First-principles data

Crystal & System & Theory & Remark & ion-clamped dielectric constant in the a direction & Optical dielectric constant along the b axis & Optical permittivity ε$_∞$ along c \\
\hline
RP-phase Ba$_2$TiO$_4$ & (001) film at 0% biaxial strain, space group Fmm2, the ideal Ruddlesden-Popper cell's axes a ≤ b & PBEsol & the same calculation in PBEsol on the r2SCAN+rVV10 structure missed its lab check & 5.27 & 5.27 & 5.03 \\
perovskite polymorph of SrSnO$_3$ & (001)-oriented film under +3% biaxial strain, Pnma phase, pseudocubic axes with a ≤ b & PBEsol on r²SCAN+rVV10 geometries & this method missed its lab check & 4.67 & 4.67 & 4.54 \\